DFT results

At the DFT (r2SCAN) level, the Sc2InSe (10-10) surface (P6_3/mmc, No. 194) shows an adsorption energy of intact NH3 (r²SCAN) of -1.06 eV. At the DFT (r2SCAN) level, the CrB-type MoB (111) surface shows an adsorption energy of intact NH3 (r²SCAN) of -1.11 eV. At the DFT (r2SCAN) level, the (013) surface of Sc2SbS (Pnma) shows an adsorption energy of intact NH3 (r²SCAN) of -1.18 eV. At the DFT (r2SCAN) level, the (010) surface of Ba7In3O2 (Cmmm) shows an adsorption energy of intact NH3 (r²SCAN) of -0.44 eV. According to DFT (r2SCAN), the ScTi2N2 (103) surface (Immm, No. 71) has an adsorption energy of intact NH3 (r²SCAN) of -0.81 eV. According to DFT (r2SCAN), the (010) surface of Hf3AlO (Cmcm) has an adsorption energy of intact NH3 (r²SCAN) of -1.23 eV. At the DFT (r2SCAN) level, the (010) surface of Sc4ZrN5 (Immm) shows an adsorption energy of intact NH3 (r²SCAN) of -0.67 eV. At the DFT (r2SCAN) level, the (01-18) surface of La4Te3S (R-3m) shows an adsorption energy of intact NH3 (r²SCAN) of -0.83 eV. According to DFT (r2SCAN), the ScCoC2 (111) surface (P4/nmm, No. 129) has an adsorption energy of intact NH3 (r²SCAN) of -1.03 eV. According to DFT (r2SCAN), the PrZnGe (10-14) surface (P6_3/mmc, No. 194) has an adsorption energy of intact NH3 (r²SCAN) of -0.97 eV. At the DFT (r2SCAN) level, the Fe2CoGa4 (001) surface (C2/m, No. 12) shows an adsorption energy of intact NH3 (r²SCAN) of -0.77 eV. At the DFT (r2SCAN) level, the Ba2CuZn (001) surface (Amm2, No. 38) shows an adsorption energy of intact NH3 (r²SCAN) of -0.51 eV. At the DFT (r2SCAN) level, the Ta2CN (001) surface (P4/mmm, No. 123) shows an adsorption energy of intact NH3 (r²SCAN) of -1.07 eV. At the DFT (r2SCAN) level, the In6Al7 (0001) surface (R-3m, No. 166) shows an adsorption energy of intact NH3 (r²SCAN) of -0.40 eV. According to DFT (r2SCAN), the Nd4PTe3 (201) surface (Cmmm, No. 65) has an adsorption energy of intact NH3 (r²SCAN) of -0.90 eV. At the DFT (r2SCAN) level, the Th2Mn12P7 (10-10) surface (P-6, No. 174) shows an adsorption energy of intact NH3 (r²SCAN) of -1.01 eV. At the DFT (r2SCAN) level, the (01-12) surface of Ca9Sn3O2 (P-3m1) shows an adsorption energy of intact NH3 (r²SCAN) of -0.89 eV. At the DFT (r2SCAN) level, the Heusler MgNi2Sb (110) surface shows an adsorption energy of intact NH3 (r²SCAN) of -1.01 eV. According to DFT (r2SCAN), the AsTe (210) surface (Fm-3m, No. 225) has an adsorption energy of intact NH3 (r²SCAN) of -0.19 eV. At the DFT (r2SCAN) level, the Sc4Bi2O (001) surface (I4/mmm, No. 139) shows an adsorption energy of intact NH3 (r²SCAN) of -1.02 eV. According to DFT (r2SCAN), the (0001) surface of Ta4AlC3 (P63/mmc) has an adsorption energy of intact NH3 (r²SCAN) of -1.32 eV. According to DFT (r2SCAN), the Sc5In (010) surface (Cmmm, No. 65) has an adsorption energy of intact NH3 (r²SCAN) of -1.02 eV. At the DFT (r2SCAN) level, the AgZn2Al (10-14) surface (R-3m, No. 166) shows an adsorption energy of intact NH3 (r²SCAN) of -0.64 eV. According to DFT (r2SCAN), the (110) surface of Ni2ZnSb (Fm-3m) has an adsorption energy of intact NH3 (r²SCAN) of -0.71 eV.